compound  symmetry  system  theory  effective mass of electrons [m_e]
KNaHg₂Br₆  R3̄  -  HSE12+SOC  0.50
InAt₃  C2/m  free-standing 2D crystal, 2 layers  r²SCAN+D3(BJ)  0.89